crystal  space group  case  theory  density of states N(E) averaged over approximately E<sub>F</sub> ± 0.4 eV [states/eV per atom]
Ti6PtSn  Pm-3  Zn substituting for Pt, 1 in 4  r2SCAN+SOC  1.031
orthorhombic NbWRuCo<sub>5</sub>  Pmm2  neutral W-on-Ru antisite defect (WRu), 32-atom simulation cell  HSE12s  0.370
monoclinic W<sub>7</sub>MoN<sub>8</sub>  P2  neutral N vacancy (VN) (site 3 of 3), 32-atom simulation cell  GGA-PBEsol  0.448
hexagonal Sc<sub>2</sub>TeS(11-20) surface  P6<sub>3</sub>/mmc  7.6-Å-thick slab  r2SCAN+SOC  0.669
Zr3Pd2Al  P4/mmm  Ta substituting for Zr (next to 4 Al, 4 Pd and 4 Zr), 1 in 12  AM05  0.888
cubic Mg<sub>2</sub>Rh<sub>6</sub>C  Fm-3m  B substitutional on C (BC), 1/4 substitution  GGA-PBEsol  0.769
orthorhombic Ca<sub>2</sub>Zn<sub>4</sub>GeSi<sub>3</sub>  C222  As substitutional on Si (AsSi) (5-fold site), 1/9 substitution  GGA-PBEsol  0.181
WMo2Ru3  P-6m2  -  r²SCAN  0.866